Computed values

Formula  Symmetry  Case  Functional  Reaction energy for hydrolysis to H2Se [eV per H₂O]
InScRbSe3  #12  anion: Se  r2SCAN+rVV10  -0.58